Formula  Space group  Case  Theory  Result
Ta3WC3  R3m  (11-20) surface, 4.6 Å film  v2-sregTM  work function 4.12 eV
Cu2In(001) slab  Cmcm, orthorhombic  film thickness 10.7 Å  HSE06  density of states within about 0.2 eV of the Fermi level 0.266 states/eV per atom
V5Al(100) slab  Cmmm, orthorhombic  film thickness 8.6 Å  LDA  density of states within about 0.2 eV of the Fermi level 1.268 states/eV per atom
Hf4NiSn  P4/mcc, tetragonal  -  vdW-DF3-opt2  density of states within about 0.4 eV of the Fermi level 1.106 states/eV per atom